Calculated properties

AgSc2AsSe2 (space group I-4m2); DFT-LDA; formation energy: -0.9 eV/atom
Zn2Sn2P3As (space group C2); DFT-LDA; formation energy: -0.2 eV/atom
TiO2 (space group Pmmn); DFT-LDA (remark: doubtful: it includes the strain energy of another functional's geometry); formation energy: -3.3 eV/atom [measured: TiO2 (rutile, P42/mnm): formation enthalpy = -945 kJ/mol, or -3.26 eV/atom (298 K)]
Ba2LuTaO6 (space group Fm-3m); DFT-LDA; formation energy: -3.6 eV/atom
Li2YSbTe4 (space group P2/m); PET-OMAD-S (machine-learned potential); formation energy: -0.9 eV/atom
Ni4GeSi (space group P4/mmm); rev-vdW-DF2; formation energy: -0.3 eV/atom
NbRuIrMo (space group Pmmm); HSE; formation energy: -0.3 eV/atom
RbGaC2O6 (space group R-3); mBEEF; formation energy: -1.8 eV/atom
LaSc2Ni (space group P4/mmm); BEEF-vdW; formation energy: -0.2 eV/atom
HgSnCl6 (space group R-3); TM; formation energy: -0.9 eV/atom
HfNb2Si6 (space group C222); r²SCAN; formation energy: -0.5 eV/atom
Pt3AuInSn (space group P3m1); r2SCAN+SOC (remark: doubtful: it includes the strain energy of another functional's geometry); formation energy: -0.3 eV/atom
PtPbBiO6 (space group P312); r²SCAN; formation energy: -0.9 eV/atom
In2AlGaTe3Se (space group Cm); PET-MAD-S 1.6 (machine-learned potential); formation energy: -0.5 eV/atom
Ga5P4Sb (space group R3m); r²SCAN; formation energy: -0.4 eV/atom
MgHf2C (space group R-3m); r²SCAN; formation energy: -0.6 eV/atom